First-principles data

| crystal | space group | case | functional | remark | result | measured |
|---|---|---|---|---|---|---|
| ZnAsS₃ | No. 12 | - | rVV10 | without LO-TO splitting | highest-frequency Γ mode without LO–TO splitting 384 cm^-1 | - |
| CsMgZn₃Sb₃ | No. 25 | on the lattice of CsMgZn3As3 | MACE-MPA-0 (machine-learned potential) | without LO-TO splitting | highest-frequency Γ mode without LO–TO splitting 286 cm^-1 | - |
| scheelite-type BaWO4 | I41/a | +3% biaxial strain in the (001) plane | DFT-LDA | - | computed electronic band gap 4.51 eV | - |
| AgCuZnSiSe₄ | No. 82 | - | rev-vdW-DF2 | - | computed electronic band gap 0.66 eV | - |
| Ti2IrPtGe2 | P-4m2 | - | DFT-LDA | - | DOS within ~0.4 eV of EF 0.902 states/eV per atom; ΔE_mix vs. F4̄3m TiPtGe and F4̄3m TiIrGe -0.115 meV/atom | - |
| Hf3TiN4 | Pmm2 | - | r2SCAN meta-GGA | - | unit-cell edge length a 3.099 Å; lattice parameter b 5.363 Å; length of lattice vector c 5.359 Å; ρ 11.92 g/cm3; mean distance to the closest neighbouring atom 2.222 Å | - |
| laurite (RuS₂) | - | at 6 GPa | HSE06 hybrid DFT | - | computed direct band gap 2.182 eV | RuS2 (Pa-3) at ambient pressure: smallest direct gap 1.85 eV |
| In4AsSb3 | R3m | on the lattice of In4PSb3 | r2SCAN meta-GGA | - | wavenumber of the lowest-lying optical phonon at the Brillouin zone centre (negative if imaginary) 28.91 cm^-1 | - |
| RbKPdBr4 | Pmmm | at 3 GPa | TASK | - | computed direct band gap 1.645 eV | - |
| GeSiCSn | No. 156 | - | RPA@r2SCAN | - | formation energy 0.33 eV per atom | - |
| BaSrPtCl | No. 11 | - | HSE06 hybrid DFT | without LO-TO splitting | highest-frequency Γ mode without LO–TO splitting 138 cm^-1 | - |
| CaPtSiN | P4/nmm | - | DFT-LDA | - | formation energy -1.23 eV per atom | - |
| HfNiCuIn | No. 216 | -3% biaxial strain in the (001) plane | MS0 | - | DOS within ~0.2 eV of EF 0.402 states/eV per atom; average band velocity magnitude at EF 4.381 10⁵ m/s; E_strained − E_unstrained 13.43 meV/atom; mean in-plane normal stress in the tension-positive convention -5.006 GPa | - |
| Sr₃PdAl₃Ge₂ | No. 189 | - | MACE-MPA-0 (machine-learned potential) | - | wavenumber of the lowest-lying optical phonon at the Brillouin zone centre (negative if imaginary) 75.33 cm^-1 | - |
| ZrSi₂Ge | No. 139 | - | DFT (PBEsol) | without LO-TO splitting | highest-frequency Γ mode without LO–TO splitting 254 cm^-1 | - |
| Pt₂Au₃ | No. 166 | -1% biaxial strain in the (0001) plane | MACE-MPA-0 (machine-learned potential) | - | E_strained − E_unstrained 2.754 meV/atom; mean in-plane normal stress in the tension-positive convention -2.706 GPa | - |